Q: What does r2SCAN+U, of the electrons alone, at long wavelengths give for UWO$_{6}$ (space group R$\bar{3}$)?
A: The birefringence is 0.050 and the optical index n is 2.531.

Task: estimate the r2SCAN+rVV10 result for ZrNiAl$_{2}$ (space group Cmcm).
Answer: formation enthalpy -0.67 eV per atom

Task: estimate the r2SCAN+U result for AlTiO2(BO3) (space group P2_1/c).
Answer: magnetic moment per atom 0.00 μB/atom

Task: estimate the r2SCAN result for ScI$_{3}$ (space group R$\bar{3}$c).
Answer: volume 37.5 Å³ per atom

Q: What does r2SCAN+rVV10 give for wurtzite MgTe (space group P6$_{3}$mc)?
A: The magnetic moment per atom is 0.00 μB/atom.

Q: What does r2SCAN, with independent particles give for LaIr$_{3}$B$_{2}$ (space group P6/mmm) (gap: HSE06, wavelength: 365, period: 100, width: 30, height: 150)?
A: The optical constant n of the film at a wavelength of 365 nm is 3.14 and the k$_{film}$(365 nm) is 2.61.

Task: estimate the r2SCAN result for PdIBr (space group P42/n).
Answer: formation enthalpy -0.33 eV per atom

Task: estimate the Boltzmann equation in r2SCAN+rVV10 result for AlIrSe$_{3}$ (space group R3m) (temperature: 300).
Answer: direction-averaged lattice thermal conductivity κ$_{L}$ at room temperature from dispersion-corrected r2SCAN 24.3 W/(m·K), minimum over directions of the lattice thermal conductivity κ$_{l}$ at room temperature from r2SCAN Boltzmann transport 2.68 W/(m·K), κ$_{L}$ anisotropy (max/min) at room temperature from the r²SCAN phonon BTE 13.06, average phonon broadening relative to mode frequency at room temperature from the BTE with the r2SCAN functional 0.40 % and Wigner coherence term as a fraction of the total lattice thermal conductivity at room temperature (r2SCAN, Boltzmann transport) 0.00 %

Task: estimate the r2SCAN result for Hf$_{3}$BeB$_{4}$C (space group P$\bar{6}$m2).
Answer: magnetic moment per atom 0.00 μB/atom

Task: estimate the r2SCAN result for TiVOs$_{6}$B$_{16}$ (space group P$\bar{6}$m2).
Answer: r2SCAN square-wire resistivity ρ (w = 8 nm, T = 300 K) 10.8 μΩ cm

Q: What does r2SCAN give for Ga$_{2}$O$_{3}$ (space group Cmc2$_{1}$)?
A: The formation enthalpy is -1.99 eV per atom.
In experiments on Ga2O3 (C2/m), the formation enthalpy is -1089 kJ/mol (298.15 K).

Task: estimate the r2SCAN+U result for WMoO6 (space group P-1).
Answer: ε(0) 28.9

Q: What does strained cells' levels (r2SCAN, without spin-orbit coupling) give for ZnSb$_{2}$ (space group P4$_{1}$2$_{1}$2) (temperature: 600, bands: hse06, carriers: electrons, doping: 19)?
A: The conduction-band deformation potential is 1.5 eV.

Q: What does r2SCAN+rVV10 give for Na$_{3}$Nb$_{3}$MoTe$_{8}$ (space group P6$_{3}$/mmc)?
A: The formation enthalpy is -0.67 eV per atom.

Q: What does r2SCAN+U give for NiNb$_{2}$O$_{6}$ (space group P2$_{1}$/c)?
A: The modulus of rigidity (G) is 71 GPa and the elastic modulus (E) is 186 GPa.

Task: estimate the AMSET without the carriers' screening of phonons (r2SCAN's bands fitted to HSE06's, with spin-orbit coupling) result for sulvanite-type Cu$_{3}$VTe$_{4}$ (temperature: 600, bands: hse06, carriers: holes, doping: 19).
Answer: AMSET hole drift mobility at T = 600 K 139 cm²/Vs, AMSET hole mobility along the second-best axis at 600 K 139 cm²/Vs, fraction of hole scattering due to polar phonons in the pure crystal at 600 K 90 %, hole POP scattering rate at 600 K (undoped crystal) 22.2 per ps, μ$_{h}$ (p = 10¹⁹ cm⁻³, 600 K, AMSET) 90 cm²/Vs and AMSET electrical conductivity at 600 K for a hole concentration of 10¹⁹ cm⁻³ 145 S/cm